Relaxed structures from a DFT study of S at the coincidence interface of Cu(111) with W(110)

They can include metastable forms and reference structures, such as a clean host or a free molecule. Learned potentials proposed many of the starting structures, and made any amorphous part.

A slab (Cu119SW64), relaxed in r2SCAN with the first 36 atoms held:
184
Lattice="0 8.7579 0 -12.641 0 0 0 0 32.29" pbc="T T F"
W -1.585 0.018 13.183
W -6.325 2.131 13.22
W -9.49 2.154 13.227
W -3.163 2.186 13.208
W -0.008 2.207 13.183
W -7.908 4.32 13.22
W -4.744 4.343 13.227
W -11.07 4.376 13.208
W -1.585 4.397 13.183
W -9.49 6.533 13.227
W -6.325 6.51 13.22
W -3.163 6.565 13.208
W -0.008 6.586 13.183
W -7.908 8.699 13.22
W -4.744 8.722 13.227
W -11.07 8.755 13.208
Cu -0.149 0.766 15.385
Cu -2.719 0.875 15.448
Cu -1.443 2.955 15.385
Cu -11.514 3.065 15.448
Cu -0.149 5.145 15.385
Cu -2.719 5.254 15.448
Cu -1.443 7.334 15.385
Cu -11.514 7.444 15.448
Cu -10.264 1.044 15.509
Cu -5.218 1.21 15.499
Cu -7.754 1.314 15.452
Cu -3.969 3.233 15.509
Cu -9.015 3.4 15.499
Cu -6.479 3.503 15.452
Cu -10.264 5.423 15.509
Cu -5.218 5.589 15.499
Cu -7.754 5.693 15.452
Cu -3.969 7.612 15.509
Cu -9.015 7.779 15.499
Cu -6.479 7.882 15.452
S -3.172 2.175 4.757
W -3.169 4.354 6.427
W -3.169 8.75 6.428
W -11.059 2.172 6.52
W -7.913 2.168 6.526
W -4.839 2.169 6.485
W -1.497 2.175 6.477
W -12.629 4.369 6.505
W -9.486 4.367 6.508
W -6.347 4.362 6.514
W -7.908 6.547 6.51
W -4.745 6.548 6.498
W -11.063 6.551 6.504
W -1.592 6.555 6.491
W -12.628 8.737 6.504
W -9.485 8.73 6.508
W -6.346 8.731 6.516
W -12.628 2.176 8.719
W -9.486 2.169 8.71
W -6.346 2.166 8.733
W -3.168 2.173 8.676
W -11.064 4.368 8.701
W -7.908 4.361 8.708
W -4.745 4.351 8.678
W -1.589 4.358 8.666
W -9.486 6.548 8.708
W -6.321 6.545 8.702
W -3.168 6.552 8.667
W -0.012 6.556 8.689
W -11.063 8.737 8.699
W -7.908 8.73 8.709
W -4.746 8.745 8.678
W -1.59 8.752 8.667
W -1.59 2.186 10.947
W -3.169 4.367 10.949
W -1.593 6.564 10.942
W -3.169 8.745 10.949
W -11.067 2.177 10.966
W -7.904 2.155 10.978
W -4.745 2.165 10.966
W -6.323 4.349 10.979
W -9.486 4.354 10.977
W -0.009 4.38 10.957
W -7.903 6.534 10.975
W -4.743 6.544 10.961
W -11.068 6.556 10.963
W -9.486 8.733 10.977
W -6.323 8.719 10.979
W -0.009 8.75 10.957
Cu -11.528 0.283 17.522
Cu -1.432 0.251 17.494
Cu -0.162 2.439 17.493
Cu -2.706 2.472 17.526
Cu -1.432 4.629 17.494
Cu -11.528 4.66 17.523
Cu -0.161 6.818 17.493
Cu -2.705 6.852 17.525
Cu -3.982 0.343 17.561
Cu -8.985 0.396 17.574
Cu -6.494 0.426 17.568
Cu -10.249 2.53 17.559
Cu -7.734 2.614 17.567
Cu -5.244 2.585 17.58
Cu -3.981 4.72 17.56
Cu -8.985 4.774 17.575
Cu -6.492 4.804 17.568
Cu -10.249 6.91 17.557
Cu -7.736 6.994 17.566
Cu -5.245 6.965 17.578
Cu -11.537 1.779 19.582
Cu -9 1.819 19.633
Cu -6.486 1.826 19.647
Cu -3.964 1.801 19.621
Cu -1.43 1.765 19.571
Cu -10.266 3.99 19.612
Cu -7.74 4.014 19.642
Cu -5.227 4.008 19.638
Cu -2.696 3.969 19.587
Cu -0.163 3.953 19.567
Cu -1.428 6.144 19.567
Cu -11.535 6.157 19.581
Cu -9.002 6.197 19.633
Cu -6.487 6.206 19.642
Cu -3.964 6.182 19.612
Cu -2.695 8.349 19.586
Cu -0.162 8.334 19.564
Cu -10.268 8.369 19.609
Cu -7.743 8.395 19.64
Cu -5.229 8.39 19.636
Cu -0.164 1.048 21.639
Cu -1.431 3.236 21.641
Cu -0.165 5.426 21.636
Cu -11.54 7.623 21.65
Cu -1.426 7.619 21.636
Cu -10.276 1.068 21.669
Cu -7.747 1.077 21.703
Cu -5.217 1.077 21.706
Cu -2.694 1.057 21.663
Cu -11.542 3.245 21.652
Cu -9.009 3.264 21.692
Cu -6.478 3.265 21.708
Cu -3.955 3.252 21.684
Cu -10.276 5.445 21.672
Cu -2.694 5.436 21.651
Cu -7.746 5.456 21.699
Cu -5.219 5.456 21.691
Cu -9.013 7.644 21.689
Cu -3.956 7.642 21.673
Cu -6.487 7.651 21.701
Cu -11.541 0.319 23.707
Cu -9.013 0.331 23.74
Cu -1.433 0.321 23.701
Cu -10.277 2.515 23.727
Cu -7.745 2.528 23.749
Cu -2.705 2.499 23.745
Cu -0.165 2.509 23.694
Cu -11.541 4.7 23.709
Cu -9.014 4.712 23.742
Cu -6.482 4.713 23.748
Cu -3.954 4.696 23.729
Cu -1.427 4.693 23.694
Cu -10.278 6.896 23.726
Cu -7.748 6.903 23.749
Cu -5.215 6.905 23.735
Cu -2.692 6.891 23.7
Cu -0.164 6.883 23.696
Cu -6.474 0.341 23.757
Cu -3.952 0.349 23.767
Cu -5.195 2.509 23.79
Cu -1.399 1.774 25.716
Cu -2.678 3.987 25.725
Cu -0.164 3.965 25.745
Cu -1.415 6.153 25.748
Cu -2.668 8.324 25.724
Cu -0.158 8.344 25.746
Cu -11.537 1.781 25.757
Cu -9.025 1.791 25.785
Cu -6.512 1.792 25.765
Cu -10.282 3.976 25.769
Cu -7.751 3.982 25.79
Cu -5.228 4.005 25.756
Cu -11.541 6.159 25.753
Cu -9.018 6.169 25.781
Cu -6.49 6.171 25.792
Cu -3.947 6.166 25.766
Cu -5.225 8.339 25.754
Cu -10.28 8.354 25.767
Cu -7.752 8.36 25.79

A slab (Cu120SW64), relaxed in r2SCAN with the first 36 atoms held:
185
Lattice="0 8.7579 0 -12.641 0 0 0 0 32.29" pbc="T T F"
W -1.585 0.018 13.183
W -6.325 2.131 13.22
W -9.49 2.154 13.227
W -3.163 2.186 13.208
W -0.008 2.207 13.183
W -7.908 4.32 13.22
W -4.744 4.343 13.227
W -11.07 4.376 13.208
W -1.585 4.397 13.183
W -9.49 6.533 13.227
W -6.325 6.51 13.22
W -3.163 6.565 13.208
W -0.008 6.586 13.183
W -7.908 8.699 13.22
W -4.744 8.722 13.227
W -11.07 8.755 13.208
Cu -0.149 0.766 15.385
Cu -2.719 0.875 15.448
Cu -1.443 2.955 15.385
Cu -11.514 3.065 15.448
Cu -0.149 5.145 15.385
Cu -2.719 5.254 15.448
Cu -1.443 7.334 15.385
Cu -11.514 7.444 15.448
Cu -10.264 1.044 15.509
Cu -5.218 1.21 15.499
Cu -7.754 1.314 15.452
Cu -3.969 3.233 15.509
Cu -9.015 3.4 15.499
Cu -6.479 3.503 15.452
Cu -10.264 5.423 15.509
Cu -5.218 5.589 15.499
Cu -7.754 5.693 15.452
Cu -3.969 7.612 15.509
Cu -9.015 7.779 15.499
Cu -6.479 7.882 15.452
W -11.065 2.172 6.499
W -7.906 2.167 6.506
W -4.749 2.169 6.503
W -1.587 2.175 6.496
W -9.485 4.359 6.503
W -6.328 4.356 6.506
W -3.169 4.362 6.499
W -0.005 4.364 6.496
W -7.906 6.546 6.505
W -4.749 6.548 6.503
W -11.065 6.551 6.499
W -1.587 6.553 6.495
W -9.485 8.738 6.503
W -6.328 8.735 6.506
W -3.169 8.741 6.499
W -0.005 8.743 6.495
W -9.486 2.169 8.699
W -6.327 2.166 8.701
W -3.168 2.173 8.693
W -0.006 2.176 8.687
W -11.066 4.363 8.693
W -7.906 4.356 8.701
W -4.748 4.358 8.698
W -1.587 4.366 8.687
W -9.485 6.548 8.699
W -6.327 6.545 8.701
W -3.168 6.552 8.693
W -0.006 6.555 8.687
W -11.066 8.742 8.693
W -7.906 8.734 8.701
W -4.748 8.737 8.698
W -1.587 8.744 8.687
W -11.065 2.177 10.961
W -7.907 2.155 10.973
W -4.747 2.165 10.97
W -1.587 2.186 10.951
W -6.327 4.345 10.973
W -9.486 4.354 10.97
W -3.169 4.367 10.961
W -0.004 4.375 10.951
W -7.907 6.534 10.973
W -4.747 6.544 10.97
W -11.065 6.556 10.961
W -1.587 6.565 10.952
W -9.486 8.733 10.971
W -6.327 8.723 10.973
W -3.169 8.746 10.96
W -0.004 8.754 10.951
Cu -1.431 0.248 17.494
Cu -11.526 0.281 17.524
Cu -0.162 2.438 17.493
Cu -2.704 2.47 17.523
Cu -1.432 4.627 17.491
Cu -11.526 4.662 17.526
Cu -2.705 6.849 17.524
Cu -0.161 6.817 17.494
Cu -3.983 0.339 17.56
Cu -8.986 0.398 17.578
Cu -6.494 0.425 17.57
Cu -10.25 2.531 17.559
Cu -7.738 2.616 17.572
Cu -5.248 2.585 17.577
Cu -3.984 4.719 17.561
Cu -8.986 4.775 17.578
Cu -6.495 4.803 17.57
Cu -10.25 6.91 17.558
Cu -7.738 6.995 17.57
Cu -5.247 6.963 17.576
Cu -11.535 1.779 19.582
Cu -9.002 1.82 19.641
Cu -6.49 1.827 19.648
Cu -3.966 1.798 19.608
Cu -1.428 1.761 19.569
Cu -10.266 3.99 19.617
Cu -5.232 4.006 19.639
Cu -2.696 3.966 19.582
Cu -0.162 3.952 19.566
Cu -1.427 6.139 19.568
Cu -11.535 6.158 19.585
Cu -9.002 6.198 19.636
Cu -6.489 6.205 19.642
Cu -3.965 6.176 19.612
Cu -2.697 8.344 19.582
Cu -0.161 8.331 19.566
Cu -10.266 8.367 19.614
Cu -7.743 8.397 19.65
Cu -5.231 8.383 19.635
Cu -7.743 4.017 19.652
Cu -0.161 1.047 21.638
Cu -2.694 1.054 21.65
Cu -1.427 3.237 21.635
Cu -0.159 5.423 21.642
Cu -1.427 7.614 21.634
Cu -10.276 1.065 21.673
Cu -7.748 1.079 21.718
Cu -5.222 1.073 21.689
Cu -11.536 3.242 21.655
Cu -9.01 3.263 21.708
Cu -6.487 3.266 21.717
Cu -3.961 3.252 21.673
Cu -10.27 5.443 21.678
Cu -2.696 5.431 21.653
Cu -7.748 5.463 21.711
Cu -5.227 5.451 21.694
Cu -11.538 7.623 21.654
Cu -9.011 7.644 21.701
Cu -6.486 7.647 21.71
Cu -3.958 7.634 21.672
Cu -11.546 0.32 23.709
Cu -3.949 0.326 23.725
Cu -1.426 0.317 23.697
Cu -10.269 2.506 23.748
Cu -2.686 2.513 23.703
Cu -0.166 2.509 23.692
Cu -11.532 4.692 23.716
Cu -3.962 4.698 23.731
Cu -1.426 4.697 23.695
Cu -10.281 6.891 23.723
Cu -5.214 6.896 23.737
Cu -2.688 6.887 23.708
Cu -0.165 6.883 23.698
Cu -9.018 0.343 23.764
Cu -6.478 0.344 23.773
Cu -7.748 2.522 23.791
Cu -5.226 2.511 23.762
Cu -8.999 4.706 23.766
Cu -6.496 4.708 23.774
Cu -7.748 6.915 23.763
Cu -11.577 1.769 25.746
Cu -1.423 1.772 25.743
Cu -0.17 3.962 25.745
Cu -1.423 6.148 25.747
Cu -0.175 8.335 25.748
Cu -3.912 1.773 25.758
Cu -10.31 3.988 25.777
Cu -5.181 3.992 25.789
Cu -2.676 3.965 25.752
Cu -11.553 6.154 25.757
Cu -9.025 6.192 25.776
Cu -6.468 6.194 25.783
Cu -3.936 6.158 25.769
Cu -10.312 8.335 25.761
Cu -7.747 8.345 25.804
Cu -5.179 8.339 25.773
Cu -2.672 8.337 25.755
Cu -9.087 1.754 25.867
Cu -6.406 1.757 25.874
Cu -7.745 4.044 25.88
S -7.753 2.493 27.461
